DFT results

Task: estimate the DFT-HSE06 result for hexagonal Hf2SiC (P63/mmc, No. 194) (at the lattice parameters of Hf2SiN).
Answer: DOS near E_F (about ±0.2 eV) 0.229 states/eV per atom

Q: What does DFT-r2SCAN give for beta-TiAl2O5 (Cmcm, No. 63) (+1.5% biaxial (100) strain at constant perpendicular cell length)?
A: The ΔE vs. the undeformed cell is 5.732 meV per atom and the mean biaxial stress (tension positive) is 5.790 GPa.

Task: estimate the DFT-PBEsol result for tetragonal Pt3YGe (P4mm, No. 99).
Answer: ρ(300 K) 17.6 μΩ·cm

Task: estimate the DFT-PBEsol result for orthorhombic Zr2SrBaO6 (Imm2, No. 44) (at the lattice parameters of BaSrPb2O6) (remark: without LO-TO splitting).
Answer: maximum zone-center phonon frequency (no LO-TO splitting) 714 1/cm

Q: What does MS-B86bl give for Rb6OPo2 (P-3m1)?
A: The calculated band gap is 1.37 eV.

Task: estimate the DFT-PBEsol result for cubic CuPtMo6 (Pm-3, No. 200).
Answer: volumetric mass density 11.70 g cm⁻³, mean nearest-neighbour (NN) spacing 2.497 Å, cell parameter a 4.911 Å and average distance from the Cu site to its 12 nearest neighbors 2.736 Å

Task: estimate the PET-OMat-S (machine-learned potential) result for monoclinic In2Ga4N4SbP (Cm, No. 8).
Answer: G_H 43.07 GPa, E_VRH 111.3 GPa, highest Γ-point phonon frequency of the simulation cell 630.3 1/cm, Hill-averaged Poisson ratio 0.292, polycrystalline P-wave velocity 4.960 km/s and shear sound speed (polycrystalline) 2.688 km/s

Task: estimate the DFT-PBEsol result for tetragonal LiAu3Hf2 (P4mm, No. 99) (at the lattice parameters of Hf2Au3Cu).
Answer: ρλ product along [001] 43.83 10⁻¹⁶ Ω m²